{"formula": "one Br atom on free-standing graphene with a Stone-Wales defect", "xc": "RPBE-D3(0) on r2SCAN+rVV10 geometries", "remark": "barely checked against measurements", "Eb (most stable site, vs. free atom, positive when bound) [eV]": 0.93, "E(adsorbed) − E(sheet) − ½E(Br₂), deepest site [eV]": 0.18, "ΔE vs a pristine-sheet adatom (deepest site) [eV]": -0.13}
{"formula": "Mo", "sg": "Im-3m", "case": "Ru-Ru pair (Ru on Mo's site), 108-site supercell, 2.95 Å apart, on lattice sites 3.15 Å apart, sharing 4 host neighbours", "xc": "PBEsol on rescaled r2SCAN geometries", "remark": "the same calculation in r2SCAN missed its lab check on indium's pairs in Cu and Ag", "binding energy of the complex (positive if association is favoured) [eV]": 0.058}
{"formula": "Ru (elemental ruthenium)", "sg": "#194", "case": "interstitial H paired with Cl sitting off-centre in the Ru vacancy, 96-site cell, pair separation 2.37 Å, no common host neighbours, Cl with 3 and H with 5 Ru neighbours", "xc": "RPBE on rescaled r2SCAN geometries", "remark": "not checked against measurements; may include binding to the vacancy beside Cl", "binding energy of the complex (positive if association is favoured) [eV]": 0.287}
{"formula": "one Sc atom on free-standing monolayer 1H-MoSe2 with two Se vacancies, one in each face and as close as they can be", "xc": "r2SCAN+rVV10", "remark": "this method missed its lab check", "Eb at the lowest-energy site, relative to the free atom (positive = bound) [eV]": 4.68, "transition-state energy relative to the isolated atom, for passage through the sheet [eV]": -2.51, "E_f at the lowest-energy site (μ_Sc = bulk Sc) [eV]": -0.48, "transition-state energy of through-layer migration, bulk scandium as reference [eV]": 1.68, "ΔE at the most stable site, relative to an adatom on the defect-free sheet [eV]": -2.67, "ΔETS for passing through the sheet (ref. adatom on pristine sheet) [eV]": -0.51}
{"formula": "NiSi", "sg": "Pnma", "case": "N-N pair (N off-centre on a vacant Ni site), MnP type structure, 96-site supercell", "xc": "r2SCAN", "remark": "not checked against measurements; may include binding to the vacancy beside N; the two sharing one site, which wasn't tried, may be lower; the interaction reaches far, so further shells and periodic images may matter", "binding energy (most stable structure identified, positive for attraction and negative for repulsion) [eV]": 1.636}
{"formula": "one Zr atom on substrate-free monolayer 1H-MoTe₂ with one vacant Mo site", "xc": "r2SCAN+rVV10", "remark": "this method missed its lab check", "Eb at the lowest-energy site, relative to the free atom (positive = bound) [eV]": 10.90, "transition-state energy relative to the isolated atom, for passage through the sheet [eV]": -4.47, "E_f at the lowest-energy site (μ_Zr = bulk Zr) [eV]": -4.94, "transition-state energy of through-layer migration, bulk zirconium as reference [eV]": 1.49, "ΔE at the most stable site, relative to an adatom on the defect-free sheet [eV]": -8.65, "ΔETS for passing through the sheet (ref. adatom on pristine sheet) [eV]": -2.22}
{"formula": "one Cd atom on free-standing graphene with a six-atom hole (one ring) whose 6 rim atoms each carry one F", "xc": "HSE06+rVV10 on r2SCAN+rVV10 geometries", "remark": "the same calculation in r2SCAN+rVV10 missed its lab check; a lower state that displaces an atom of the sheet isn't counted; a site away from the opening is lower", "Eb at the lowest-energy site, relative to the free atom (positive = bound) [eV]": 0.11, "ΔE at the most stable site, relative to an adatom on the defect-free sheet [eV]": 0.06}
{"formula": "one S atom on freestanding h-BN monolayer with a 4-atom nanopore (one B and its 3 nearest neighbours missing)", "xc": "RPBE-D3(0) on r2SCAN+rVV10 geometries", "remark": "barely checked against measurements", "Eb (most stable site, vs. free atom, positive when bound) [eV]": 5.01, "ΔE vs a pristine-sheet adatom (deepest site) [eV]": -4.29}
{"formula": "Cs adatom on a free-standing 1T-HfS₂ monolayer with a nearest-neighbour S divacancy across the layer, one vacancy in the top and one in the bottom face", "xc": "r2SCAN+rVV10", "remark": "this method missed its lab check", "Eb at the lowest-energy site, relative to the free atom (positive = bound) [eV]": 2.88, "transition-state energy relative to the isolated atom, for passage through the sheet [eV]": 0.96, "E_f at the lowest-energy site (μ_Cs = bulk Cs) [eV]": -2.10, "transition-state energy of through-layer migration, bulk cesium as reference [eV]": 1.73, "ΔE at the most stable site, relative to an adatom on the defect-free sheet [eV]": 0.12, "ΔETS for passing through the sheet (ref. adatom on pristine sheet) [eV]": 3.96}
{"formula": "RuAl (ruthenium monoaluminide)", "sg": "#221", "case": "pair of carbon interstitials, CsCl-type, 108 sites, 5.24 Å separation, no host atom shared as a neighbour, every C surrounded by 2 Al and 4 Ru", "xc": "PBEsol on rescaled r2SCAN geometries", "remark": "not checked against measurements", "binding energy of the complex (positive if association is favoured) [eV]": -0.045}
{"formula": "Cu (copper)", "sg": "#225", "case": "substitutional-interstitial Ni-H pair (Ni on the Cu site), 108-site supercell, pair separation 1.55 Å, 3 common host neighbors, H coordinated by 3 Cu", "xc": "RPBE on rescaled r2SCAN geometries", "remark": "not checked against measurements", "binding energy of the complex (positive if association is favoured) [eV]": 0.050}
{"formula": "Fe adatom on free-standing O-doped 1H-WSe₂ monolayer (one upper-face Se replaced by O)", "xc": "rev-vdW-DF2 on r2SCAN+rVV10 geometries", "remark": "the same calculation in r2SCAN+rVV10 missed its lab check", "Eb at the lowest-energy site, relative to the free atom (positive = bound) [eV]": 1.47, "transition-state energy relative to the isolated atom, for passage through the sheet [eV]": -0.49, "ΔE at the most stable site, relative to an adatom on the defect-free sheet [eV]": 0.06, "ΔETS for passing through the sheet (ref. adatom on pristine sheet) [eV]": 1.04}
{"formula": "single P atom on suspended monolayer h-BN with a tetravacancy formed by removing one N and its three nearest neighbours, its 6 edge atoms substituted by O", "xc": "HSE06-D3(BJ) on r2SCAN+rVV10 geometries", "remark": "barely checked against measurements", "Eb (most stable site, vs. free atom, positive when bound) [eV]": 0.18, "ΔE vs a pristine-sheet adatom (deepest site) [eV]": -0.01}
{"formula": "Co (cobalt metal)", "sg": "#225", "case": "pair of carbon and nitrogen interstitials, supercell of 108 sites, d(C–N) = 2.65 Å, 2 host neighbors in common, CN(C–Co) = 6, CN(N–Co) = 6", "xc": "PBEsol on rescaled r2SCAN geometries", "remark": "not checked against measurements", "binding energy of the complex (positive if association is favoured) [eV]": -0.191}
{"formula": "Ru/1T-SnS₂ monolayer with one upper-face S monovacancy (one Ru atom, no substrate)", "xc": "HSE06+rVV10 on r2SCAN+rVV10 geometries", "remark": "the same calculation in r2SCAN+rVV10 missed its lab check; a lower state that displaces an atom of the sheet isn't counted", "Eb at the lowest-energy site, relative to the free atom (positive = bound) [eV]": 5.97, "ΔE at the most stable site, relative to an adatom on the defect-free sheet [eV]": -1.83}
{"formula": "Cd adatom on a free-standing GaS monolayer containing a single top-layer S vacancy", "xc": "r2SCAN+rVV10", "remark": "this method missed its lab check; a lower state that displaces an atom of the sheet isn't counted", "Eb at the lowest-energy site, relative to the free atom (positive = bound) [eV]": 0.30, "E_f at the lowest-energy site (μ_Cd = bulk Cd) [eV]": 1.03, "ΔE at the most stable site, relative to an adatom on the defect-free sheet [eV]": -0.15}
{"formula": "Pb adatom on a free-standing 1T-TiS₂ monolayer with a nearest-neighbour S divacancy across the layer, one vacancy in the top and one in the bottom face", "xc": "RPBE on r2SCAN+rVV10 geometries", "remark": "the same calculation in r2SCAN+rVV10 missed its lab check; the empty opening is metastable", "Eb at the lowest-energy site, relative to the free atom (positive = bound) [eV]": 2.31, "transition-state energy relative to the isolated atom, for passage through the sheet [eV]": -0.73, "ΔE at the most stable site, relative to an adatom on the defect-free sheet [eV]": 0.45, "ΔETS for passing through the sheet (ref. adatom on pristine sheet) [eV]": 2.03}
{"formula": "one C atom on free-standing graphene with a six-atom hole (one ring) whose 6 rim atoms each carry one H", "xc": "rev-vdW-DF2 on r2SCAN+rVV10 geometries", "remark": "barely checked against measurements; a lower site may be missing; a lower state that displaces an atom of the sheet isn't counted", "Eb (most stable site, vs. free atom, positive when bound) [eV]": 4.01, "ΔE vs a pristine-sheet adatom (deepest site) [eV]": -2.68}
{"formula": "one In atom on free-standing monolayer 1H-MoS2 with one S vacancy in the upper face, at 6% biaxial tension", "xc": "HSE06+rVV10 on r2SCAN+rVV10 geometries", "remark": "the same calculation in r2SCAN+rVV10 missed its lab check", "Eb at the lowest-energy site, relative to the free atom (positive = bound) [eV]": 3.09, "transition-state energy relative to the isolated atom, for passage through the sheet [eV]": -0.54, "ΔE at the most stable site, relative to an adatom on the defect-free sheet [eV]": -0.52, "ΔETS for passing through the sheet (ref. adatom on pristine sheet) [eV]": 2.03}
{"formula": "Ca adatom on a free-standing 1T-HfS₂ monolayer with a nearest-neighbour S divacancy across the layer, one vacancy in the top and one in the bottom face", "xc": "r2SCAN+rVV10", "remark": "this method missed its lab check", "Eb at the lowest-energy site, relative to the free atom (positive = bound) [eV]": 3.33, "transition-state energy relative to the isolated atom, for passage through the sheet [eV]": -1.16, "E_f at the lowest-energy site (μ_Ca = bulk Ca) [eV]": -1.09, "transition-state energy of through-layer migration, bulk calcium as reference [eV]": 1.08, "ΔE at the most stable site, relative to an adatom on the defect-free sheet [eV]": 0.35, "ΔETS for passing through the sheet (ref. adatom on pristine sheet) [eV]": 2.52}
{"formula": "individual P atom on a defect-free, free-standing trigonal prismatic (1H) MoS₂ monolayer", "xc": "rev-vdW-DF2 on r2SCAN+rVV10 geometries", "remark": "barely checked against measurements; a lower state that displaces an atom of the sheet isn't counted", "Eb (most stable site, vs. free atom, positive when bound) [eV]": 0.95}
{"formula": "one Ta atom on free-standing pristine monolayer 1T-PtSe2", "xc": "r2SCAN+rVV10", "remark": "this method missed its lab check; may not be converged; at its deepest site the atom has taken the place of one Pt, which it pushed off", "Eb at the lowest-energy site, relative to the free atom (positive = bound) [eV]": 7.39, "E_f at the lowest-energy site (μ_Ta = bulk Ta) [eV]": 0.91}
{"formula": "one Zr atom on free-standing monolayer 1T-PtSe2 with one Pt vacancy", "xc": "r2SCAN+rVV10", "remark": "this method missed its lab check; may not be converged; the atom pulls one of the sheet's from its place; a much deeper state that heals the lattice may be missing", "Eb at the lowest-energy site, relative to the free atom (positive = bound) [eV]": 12.31, "E_f at the lowest-energy site (μ_Zr = bulk Zr) [eV]": -6.35, "ΔE at the most stable site, relative to an adatom on the defect-free sheet [eV]": -8.71}
{"formula": "Sc adatom on a free-standing 1T-PtSe₂ monolayer with a nearest-neighbour Se divacancy across the layer, one vacancy in the top and one in the bottom face", "xc": "r2SCAN+rVV10", "remark": "this method missed its lab check; a lower state that displaces an atom of the sheet isn't counted", "Eb at the lowest-energy site, relative to the free atom (positive = bound) [eV]": 6.78, "E_f at the lowest-energy site (μ_Sc = bulk Sc) [eV]": -2.58, "ΔE at the most stable site, relative to an adatom on the defect-free sheet [eV]": -2.32}
{"formula": "Al (aluminium)", "sg": "#225", "case": "Ti on one Al site paired with F displaced from the center of a second, vacant Al site, 108-site cell, d_pair = 4.19 Å, site-to-site distance 2.82 Å, no host neighbors in common, CN(F–Al) = 3", "xc": "RPBE on rescaled r2SCAN geometries", "remark": "the same calculation in r2SCAN missed its lab check on indium's pairs in Cu and Ag; may include binding to the vacancy beside F; the interaction reaches far, so further shells and periodic images may matter", "binding energy of the complex (positive if association is favoured) [eV]": -0.186}
{"formula": "Sn adatom on a free-standing 1T-HfSe₂ monolayer with a nearest-neighbour Se divacancy across the layer, one vacancy in the top and one in the bottom face", "xc": "RPBE on r2SCAN+rVV10 geometries", "remark": "the same calculation in r2SCAN+rVV10 missed its lab check; may not be converged; the empty opening is metastable", "Eb at the lowest-energy site, relative to the free atom (positive = bound) [eV]": 2.44, "transition-state energy relative to the isolated atom, for passage through the sheet [eV]": -2.13, "ΔE at the most stable site, relative to an adatom on the defect-free sheet [eV]": -0.82, "ΔETS for passing through the sheet (ref. adatom on pristine sheet) [eV]": -0.51}
{"formula": "single Ca atom on freestanding 1H-phase MoSe₂ monolayer with both Se atoms removed from each of two neighbouring columns", "xc": "RPBE on r2SCAN+rVV10 geometries", "remark": "the same calculation in r2SCAN+rVV10 missed its lab check", "Eb at the lowest-energy site, relative to the free atom (positive = bound) [eV]": 3.58, "transition-state energy relative to the isolated atom, for passage through the sheet [eV]": -2.22, "ΔE at the most stable site, relative to an adatom on the defect-free sheet [eV]": -3.14, "ΔETS for passing through the sheet (ref. adatom on pristine sheet) [eV]": -1.78}
{"formula": "one Br atom on free-standing monolayer h-BN with a single B vacancy whose 3 rim atoms are replaced by O", "xc": "rev-vdW-DF2 on r2SCAN+rVV10 geometries", "remark": "barely checked against measurements", "Eb (most stable site, vs. free atom, positive when bound) [eV]": 0.58, "E(adsorbed) − E(sheet) − ½E(Br₂), deepest site [eV]": 0.66, "ΔE vs a pristine-sheet adatom (deepest site) [eV]": 0.01}
{"formula": "one Sn atom on free-standing monolayer 1H-MoTe2 with one Te vacancy in the upper face", "xc": "r2SCAN+rVV10", "remark": "this method missed its lab check", "Eb at the lowest-energy site, relative to the free atom (positive = bound) [eV]": 3.88, "transition-state energy relative to the isolated atom, for passage through the sheet [eV]": 0.56, "E_f at the lowest-energy site (μ_Sn = bulk Sn) [eV]": -0.49, "transition-state energy of through-layer migration, bulk tin as reference [eV]": 3.95, "ΔE at the most stable site, relative to an adatom on the defect-free sheet [eV]": -2.67, "ΔETS for passing through the sheet (ref. adatom on pristine sheet) [eV]": 1.76}
{"formula": "one N atom on a free-standing trigonal-prismatic (1H) WS₂ monolayer with one missing S in each face at the closest possible spacing", "xc": "HSE06-D3(BJ) on r2SCAN+rVV10 geometries", "remark": "barely checked against measurements", "Eb (most stable site, vs. free atom, positive when bound) [eV]": 6.60, "E(adsorbed) − E(sheet) − ½E(N₂), deepest site [eV]": -1.73, "ΔE vs a pristine-sheet adatom (deepest site) [eV]": -5.77}
{"formula": "single Nb atom on free-standing monolayer 1H-WSe₂ with a V_WSe3 vacancy complex (one W and three neighbouring Se, cut from the upper face)", "xc": "r2SCAN+rVV10", "remark": "this method missed its lab check", "Eb at the lowest-energy site, relative to the free atom (positive = bound) [eV]": 8.26, "E_f at the lowest-energy site (μ_Nb = bulk Nb) [eV]": -1.50, "ΔE at the most stable site, relative to an adatom on the defect-free sheet [eV]": -6.56}
{"formula": "Rh (elemental rhodium)", "sg": "#225", "case": "interstitial carbon paired with off-centre substitutional fluorine on the rhodium site, 108-site cell, pair separation 2.52 Å, no common host neighbours, C with 5 and F with 4 Rh neighbours", "xc": "RPBE on rescaled r2SCAN geometries", "remark": "not checked against measurements; may include binding to the vacancy beside F", "binding energy of the complex (positive if association is favoured) [eV]": 0.357}